Computed values

Calculations on the initial uptake of tricarbonyl(trimethylenemethane)ruthenium after the inhibitor butanal (100 Pa; a layer with a one-molecule gap in each cell wherever it stays) on bare C54-TiSi2(001) vs. a-SiO2 (4.1 OH/nm²) (precursor at 10 Pa) with transition-state theory on r²SCAN+rVV10 (no better than guessing on published processes) (remark: this method missed its lab check on sticking probabilities; first steps on ideal surfaces, not a film's selectivity; one patch of a glass that a learned potential made; the reference surface relaxed to a lower form; the slab has a lower form; this approach missed its lab check on selectivity; uptake on TiSi2(001) may be too low) yield a decimal log of the ratio of uptake rates on TiSi2(001) and on SiO2 at 150 °C of -11.6.